compound; space group; experimental value; method; remark; formation energy per atom [eV/atom]
IrRu7; Fm-3m; -; SevenNet-0 (machine-learned potential); -; -0.01
MgPb2SnTe3S; Pm; -; PET-MAD-S 1.6 (machine-learned potential); -; -0.61
Y5Ga3; P6_3/mcm; -; PBEsol; -; -0.52
Lu3O4At; P4/mmm; -; r2SCAN; -; -3.37
AuS; C2/m; -; PBEsol+D3(BJ); doubtful: it relaxed to a cell whose proportions differ from the given one's by over 8%; -0.09
NaSrRhF6; P312; -; AM05; doubtful: it includes the strain energy of another functional's geometry; -2.57
SrTiSb2; R-3m; -; RPA@r²SCAN; -; -0.76
Ca4Zr3O10; I4/mmm; -; SCAN+rVV10; doubtful: it includes the strain energy of another functional's geometry; -3.49
Cd3SbCl3; Pm-3m; -; PBEsol; -; -0.62
Zr2B3; Cmcm; -; HSE06; -; -0.98
Al4NPAs2; P-4m2; -; RPA@r²SCAN; -; -0.69
AgGaSe2; P4_2/m; AgGaSe2 (I-42d): formation enthalpy -239.4 kJ/mol (298 K, EMF); r2SCAN; -; -0.45
Ag2CdSTe; P3m1; -; r2SCAN; -; -0.24
Lu3O; P63/mcm; -; SevenNet-0 (machine-learned potential); -; -1.60
In3GaP3As; Amm2; -; LDA; doubtful: it includes the strain energy of another functional's geometry; -0.22
CuHg2GaSe4; Ama2; -; PBEsol; -; -0.34